Simulation summary

1. Sn substituting for W at the (211) twin boundary in C11b WSi2, substituting on the most compressed W site, one solute atom per 0.85 nm²: r2SCAN (remark: not checked against measurements) solute segregation energy, referenced to a substitutional site in bulk WSi2 (negative values favour segregation) -1.15 eV